Simulation summary

* Co4MoNb (space group #216): PBEsol lowest optical phonon at the zone centre (negative if imaginary) -77.88 cm⁻¹
* barium aluminum tantalate (space group #123): PBEsol lowest optical phonon at the zone centre (negative if imaginary) 105.7 cm⁻¹